## bare Ir(111) slab, surface Ir atom (bonded to 9 Ir, and to Si of the adsorbate; level with the adsorbate-free surface's top heavy atom; one of 2 alike) beside reacted SiBr4 (split into Br2Si (on Ir) and 2 × Br (on Ir)), areal coverage of 0.98 per square nanometer
r2SCAN on r2SCAN+rVV10 geometries results
remark: other products may be lower
Bader charge on Ir in the ground state: -0.46 e
Bader charge of Ir with the core hole (hole charge included): -0.57 e